First-principles data

Q: What does PBEsol at r2SCAN's lattice give for the C–N complex (C$_\text{Si}$–N$_\text{Si}$) in silicon-I (charge state -1, C_3v symmetry)?
A: The average C–Si bond length (3 bonds of the defect C, 64-site supercell, single k-point) is 1.876 Å and the average N–Si bond length (3 bonds of the defect N, 64-site supercell, single k-point) is 1.840 Å.

Q: What does RPBE at r2SCAN's lattice give for C substituting for N in beta-silicon nitride (charge state -1, Cs symmetry)?
A: The mean C–Si distance (defect C to 3 Si neighbours) is 1.738 Å.

Q: What does HSE06 at r2SCAN's lattice give for the C–Cu complex (C$_\text{O}$–Cu$_\text{i}$) in alpha-quartz silica (C1-symmetric defect with net charge -1)?
A: The mean C–Si distance (defect C to 3 Si neighbours) is 1.745 Å.

Task: estimate the HSE06 at r2SCAN's lattice result for C substituting for N in sinoite (disilicon dinitride oxide) (C1-symmetric defect with net charge 0).
Answer: mean C–Si distance (defect C to 3 Si neighbours) 1.806 Å